compound  symmetry  system  theory  remark  result
CoRhAs2S2  P21  -  MACE-MPA-0 (machine-learned potential)  -  transverse speed of sound in a polycrystal 3.754 km/s; elastic Debye temperature 494.5 K
Lu6WO12  #148  -  DD-PBE0  -  calculated widest gap near the Fermi level 4.633 eV; calculated gap between filled and empty levels 4.633 eV
K2CdSnS4  #5  (1 0 0) face, slab thickness = 10.6 Å  MACE-MPA-0 (machine-learned potential)  -  surface energy 0.24 J/m2
Hg2TeBr3  P21/c  neutral Te-on-Hg antisite (4-fold site), 24-atom cell, from the pure elements  LDA  doubtful: it includes the strain energy of another functional's geometry  formation energy 1.10 eV
B-divanadium pentoxide  -  substitutional C impurity at the O site (site 1 of 3), 5% C-doped  PBEsol  -  net spin moment of the cell 1.999 μB; largest spin moment on one atom 0.731 μB
BaIrNiAs2  I-4m2  neutral Ba vacancy, 25-atom cell  PBEsol  -  density of states within about 0.4 eV of the Fermi level 0.760 states/eV per atom
NaAlPb2O6  #146  substitutional Pd impurity at the Na site, site fraction 1/4  AM05  doubtful: the moment doesn't fit the electron count, so bands are partly filled on this k-mesh  net spin moment of the cell 1.594 μB; largest spin moment on one atom 1.144 μB
ZnSn2  #225  substitutional Hg impurity at the Zn site, site fraction 1/8  BEEF-vdW  doubtful  density of states within about 0.4 eV of the Fermi level 0.380 states/eV per atom
Mg4Pd2Sn5  P2/m  neutral Mg vacancy (next to 4 Pd), 33-atom cell  HSEsol  -  density of states within about 0.4 eV of the Fermi level 0.326 states/eV per atom
Ni2ZrGe2  #139  substitutional Zn impurity at the Ge site, site fraction 1/10  r2SCAN  -  lattice constant a 3.833 Å; lattice constant c 9.955 Å; mean distance from the doped site to its 5 nearest neighbours 2.342 Å; change in volume per atom -0.127 %
D03 Fe3Ga  Fm-3m  Ni substituting for Fe (next to 8 Fe), 1 in 24  PBEsol  -  substitution energy 0.26 eV
Sb2STe2  #8  substitutional P impurity at the S site (3-fold site), site fraction 1/6  HSE06+D3(BJ)  -  substitution energy 1.10 eV